First-principles data

- ZrTaGe₂ in P4/mmm: MACE-MPA-0 (machine-learned potential) average volume per atom 18.9 Å^3/atom
- Mg3MnO4 in C2/m, +0.75% uniaxial strain along [001]: PBEsol maximum atom-resolved spin moment 4.044 Bohr magnetons, energy difference ΔE with respect to the unstrained lattice 0.441 meV per atom, σ_uniaxial (tensile > 0) 1.924 GPa